Formula, System, Theory, Al-Sb distance (bond to the leaving group) [Å], Magnitude of the imaginary frequency [cm-1]
TS2 structure on the Al–Sb cleavage pathway of Al(OH)2(H2O)-SbH2 (a molecular model of AlSb) reacting with HCl in water, "3 further explicit waters, etchant at 1 mol/L, its parts already together, a path on which the metal first binds the new group; at this point: Al-Sb breaks", B3LYP-D4/C-PCM, 3.653, 84
TS2 structure on the Al–Sb cleavage pathway of Al(OH)2(H2O)-SbH2 (a molecular model of AlSb) reacting with HBr in water, "3 further explicit waters, etchant at 1 mol/L, its parts already together, a path on which the metal first binds the new group; at this point: Al-Sb breaks", B3LYP-D4/C-PCM, 3.568, 120